a free-standing (010) film of 6 cation layers cut from monoclinic (P21/c) HfO2, with 1 × (O replaced by 2 Cl) on each face per 26 Å² cell | one-shot HSE06 on r2SCAN+rVV10 orbitals and geometries (remark: not checked against measurements) | surface energy (mean of both faces, relative to the crystal and free HCl and H2O at 0 K) 1.1 J/m² | energy relative to the bulk monoclinic (P21/c) phase and free HCl and H2O at 0 K 315.0 meV per cation | energy change from the bare film (per O replaced by 2 Cl, taking up HCl and giving off H2O, negative if favorable) -0.466 eV | change in ionisation energy from the bare film (from the bulk band edge, mean of both faces) 0.34 eV